Simulation summary

According to rev-vdW-DF2//r2SCAN+rVV10, tricarbonyl(1,3-cyclohexadiene)ruthenium adsorbed on hydroxylated monoclinic HfO2(-111), with 2.3 terminal OH and 2.3 bridging OH per nm² (coverage 0.76 × 10¹⁴ cm⁻², molecular state) (remark: not checked against measurements) has an energy of adsorption, negative when adsorption is favorable of -0.75 eV. According to RPBE-D3//r2SCAN+rVV10, acetylacetone (enol) adsorbed on a free monolayer of h-BN (coverage 0.74 × 10¹⁴ cm⁻², molecular state) (remark: not checked against measurements) has an energy of adsorption, negative when adsorption is favorable of -0.47 eV. At the RPBE-D3//r2SCAN+rVV10 level, Hf(NEt2)4 adsorbed on amorphous SiO2 with 2.1 OSiMe3 and 2.1 OH per nm² (coverage 0.69 × 10¹⁴ cm⁻², molecular state) (remark: not checked against measurements; one small patch, and a learned potential made the glass; the surface is metastable, as it has a lower form) shows an energy of adsorption, negative when adsorption is favorable of -0.93 eV. At the ωB97M-V//r2SCAN+rVV10 level, atomic Br adsorbed on hydroxylated α-Al2O3(0001), with 15.3 bridging OH per nm² (surface concentration 0.73E14 cm-2) (remark: not checked against measurements) shows an energy of adsorption, negative when adsorption is favorable of -0.65 eV and an adsorption energy referenced to half a gas-phase Br2 molecule of 0.37 eV. According to rev-vdW-DF2, OsO4 adsorbate on the clean (111) surface of copper (coverage 1.14 × 10¹⁴ cm⁻², molecular state) (remark: the same calculation in r2SCAN+rVV10 missed its lab check) has an energy of adsorption, negative when adsorption is favorable of -0.91 eV. According to r2SCAN+rVV10//rev-vdW-DF2, CH3CH2OH adsorbed on Mo(110) (remark: the same calculation in rev-vdW-DF2 missed its lab check) has an E_ad (negative = bound) of -1.08 eV and a formation energy relative to CH4(g), H2O(g) and H2(g) of 0.77 eV. At the r2SCAN+rVV10 level, acetylacetone (enol) adsorbed on a free monolayer of WSe2 (coverage 0.66 per nm², intact) (remark: not checked against measurements) shows an energy of adsorption, negative when adsorption is favorable of -0.53 eV. At the RPBE//rev-vdW-DF2 level, cyclo[C(CHCH3)CHCHCHCH] adsorbed on Rh(111) (remark: the same calculation in rev-vdW-DF2 missed its lab check) shows an E_ad (negative = bound) of -1.64 eV and a formation energy (reference species: CH4(g), H2(g)) of 7.39 eV. At the optB88-vdW//rev-vdW-DF2 level, O3 adsorbed on Ru(0001) precovered with 0.6 cymene per nm² (1.59 nm² cell, cymene: p-cymene) (remark: the same calculation in rev-vdW-DF2 missed its lab check on clean surfaces; includes a transfer of charge that depends on the cell, and is probably overstated; an adsorbed state may be short-lived; only a state on top of the layer, and a chemisorbed one may have been missed; it may split as it lands) shows an E_ad (negative = bound) of -0.84 eV. According to r2SCAN+rVV10//rev-vdW-DF2, the AlH2F adsorbate on the Al/Ni-terminated NiAl(110) facet (remark: the same calculation in rev-vdW-DF2 missed its lab check) has an E_ad (negative = bound) of -2.41 eV and a formation energy relative to Al(s), HF(g) and H2(g) of -2.74 eV. According to ωB97M-V//r2SCAN+rVV10, Cl2 adsorbed on bare anatase TiO2(101) (coverage 0.86 per nm², intact) (remark: not checked against measurements) has an energy of adsorption, negative when adsorption is favorable of -0.43 eV. At the vdW-DF2 level, TiN(111) with 1 ML O on the next N sites, H on 1/3 of the O, and adsorbed N2 (coverage 1.08 × 10¹⁴ cm⁻², molecular state) (remark: not checked against measurements; an idealized termination) shows an energy of adsorption, negative when adsorption is favorable of -0.19 eV. At the rev-vdW-DF2 level, C2H2 adsorbed on Al-terminated Al3Ta(110) (remark: this method missed its lab check) shows an E_ad (negative = bound) of -1.78 eV and a formation energy (reference species: CH4(g), H2(g)) of 2.73 eV. At the rev-vdW-DF2//r2SCAN+rVV10 level, H2Se adsorbed on hydroxylated monoclinic ZrO2(-111), with 4.5 bridging OH per nm² (coverage 0.75 per nm², intact) (remark: not checked against measurements; at best metastable, as a reacted form is lower in r2SCAN+rVV10) shows an energy of adsorption, negative when adsorption is favorable of -0.59 eV. According to ωB97M-V//r2SCAN+rVV10, H2 on the bare Y2O3(111) surface, bixbyite structure (coverage 0.52 × 10¹⁴ cm⁻², molecular state) has an energy of adsorption, negative when adsorption is favorable of -0.18 eV. According to rev-vdW-DF2, AlH3(N(CH3)3) adsorbed on Al-terminated θ-CuAl2(001) precovered with 2.2 dmap per nm² (1.83 nm² cell, dmap: 1-dimethylamino-2-propoxide) (remark: this method missed its lab check on clean surfaces; the surface itself rearranges) has an E_ad (negative = bound) of -0.98 eV. According to ωB97M-V//r2SCAN+rVV10, atomic H adsorbed on Ge(100)-(2×1), with one OH and one H on each dimer, and every OH on the same side of the row (surface concentration 0.78E14 cm-2) (remark: not checked against measurements; at best metastable, as a reacted form is lower in r2SCAN+rVV10; a bond of the surface opens) has an energy of adsorption, negative when adsorption is favorable of -1.51 eV and an adsorption energy referenced to half a gas-phase H2 molecule of 0.84 eV. According to rev-vdW-DF2//r2SCAN+rVV10, SiH2(NEt2)2 adsorbed on Si(111), with one H on each top Si atom (coverage 0.65 × 10¹⁴ cm⁻², molecular state) (remark: not checked against measurements) has an energy of adsorption, negative when adsorption is favorable of -0.55 eV. At the HSE06-D3//r2SCAN+rVV10 level, N2 adsorbed on an amorphous Si3N4 surface carrying 4.3 NH2 and 4.3 NH groups per nm² (coverage 0.86 × 10¹⁴ cm⁻², molecular state) (remark: not checked against measurements; one small patch, and a learned potential made the glass; the surface is metastable, as it has a lower form) shows an energy of adsorption, negative when adsorption is favorable of -0.20 eV. At the r2SCAN+rVV10//rev-vdW-DF2 level, chd adsorbed on Ir(111) precovered with 11.6 F per nm² (1.03 nm² cell, chd: 1,3-cyclohexadiene) (remark: the same calculation in rev-vdW-DF2 missed its lab check on clean surfaces) shows an E_ad (negative = bound) of -3.78 eV and an adsorption energy penalty vs. the clean surface (positive = weaker binding) of -0.82 eV. According to r2SCAN+rVV10//rev-vdW-DF2, SiH3I on the Si-terminated IrSi(011) surface (axes b < a < c) (remark: the same calculation in rev-vdW-DF2 missed its lab check; some starts fell apart, so it may be short-lived) has an E_ad (negative = bound) of -0.67 eV and a formation energy relative to SiH4(g), HI(g) and H2(g) of -1.37 eV. According to r2SCAN+rVV10, benzotriazole adsorbed on diamond(100)-(2×1), with one H on each dimer atom (coverage 0.99 × 10¹⁴ cm⁻², molecular state) (remark: not checked against measurements) has an energy of adsorption, negative when adsorption is favorable of -0.59 eV. At the r2SCAN+rVV10 level, tricarbonyl(1,3-cyclohexadiene)ruthenium adsorbed on Co(0001), with a full layer of H in fcc hollows (coverage 1.19 per nm², intact) (remark: not checked against measurements) shows an energy of adsorption, negative when adsorption is favorable of -0.65 eV. According to RPBE-D3//r2SCAN+rVV10, HBr/InP(110), clean surface (coverage 0.68 × 10¹⁴ cm⁻², molecular state) (remark: the same calculation in r2SCAN+rVV10 missed its lab check; at best metastable, as a reacted form is lower in r2SCAN+rVV10) has an energy of adsorption, negative when adsorption is favorable of -0.32 eV.